Simulation summary

We ran r2SCAN+rVV10 on CdAsO2Cl in P21/m, #11 and found that its calculated E_g (direct) is 3.30 eV.
We ran r2SCAN+rVV10 on Sb3AsTe6 in Cm, #8 and found that its rigidity modulus is 20 GPa and its tensile modulus is 49 GPa.